Calculated properties

Formula; Symmetry; Method; Remark; Mean electron effective mass [electron masses]
AgCuAl2O4; P-6m2; DFT (PBEsol); -; 0.72
copper mercury gallium telluride CuHg2GaTe4; I-42m; HSE06 hybrid DFT; -; 0.05
SnMgAsSb; R3m; r2SCAN meta-GGA; -; 0.06
Mg5Se2Te3; I-4m2; DFT-LDA; -; 0.17
BiSb3SSeTe4; Cm; rVV10; -; 0.30
Zn2GaPN4; I-4; DFT (PBEsol); -; 0.29
ScLiK2I3Br3; Cm; r2SCAN meta-GGA; doubtful; 2.32
lithium yttrium palladium germanide LiYPdGe; F-43m; DFT (PBEsol); -; 0.39
ZnAg2SiSeS3; P1; HSE06 hybrid DFT; -; 0.21
vanadium tungsten oxide V2WO8; Cm; MS-PBEl; -; 1.34
Cd4STe3; Pmm2; DFT (PBEsol); -; 0.06
Al3As2N; Cmc2_1; r2SCAN meta-GGA; doubtful; 0.34
BaSnWO6; P312; HSE06 hybrid DFT; -; 0.70
ScVO4 (scandium vanadate); Cmcm; PBEsol+U; -; 1.08
sodium gold phosphide NaAuP2; Cm; r2SCAN meta-GGA; doubtful: it relaxed to a cell whose proportions differ from the given one's by over 8%; 0.26
gallium aluminum nitride Ga5AlN6; Cmmm; HSE06 hybrid DFT; -; 0.25
HfS2Br2; P-1; r²SCAN+D3(BJ); doubtful; 2.43
LiAlTe2 (lithium aluminum telluride); I4/mcm; r2SCAN meta-GGA; -; 0.31
MgBaNF; P4/nmm; TASK; -; 0.77
scandium gallium nitride Sc5GaN6; P2/m; HSE06 hybrid DFT; -; 0.29
CsRb2KAu2Bi2; Pm; r²SCAN+D3(BJ)-ATM; -; 0.27
strontium magnesium selenide Sr2MgSe3; Immm; TASK; -; 0.40
AuGaSe2; P1; rVV10; doubtful; 0.36
Ag2Sr2AsPO8; Amm2; DFT (PBEsol); -; 0.39
Ag2CdSiSe2Te2; C2; r2SCAN meta-GGA; -; 0.11
Al4PAs2Sb; I-42m; r2SCAN meta-GGA; -; 0.26
ZnY2GeO6; R3; r2SCAN meta-GGA; -; 0.48
AlGa3In2P2As4; P1; r2SCAN meta-GGA; -; 0.10
BaSiSe3; C2/m; DFT-LDA; -; 0.73
MgSr2B2S6; C2/m; r2SCAN meta-GGA; -; 0.82
SrCaSTe; R3m; rSCAN; -; 0.39
cesium gallium selenide CsGaSe2; C2/c; r²SCAN+D3(BJ)-ATM; doubtful; 0.69